Simulation summary

Y7CdF23 in Pm | r²SCAN | crystal density 5.02 g/cm³ | formation energy with respect to competing phases 40 meV per atom | atomisation energy per atom 5.87 eV/atom
KB3CN2 in Amm2, no. 38 | r²SCAN | ΔH_f -0.92 eV/atom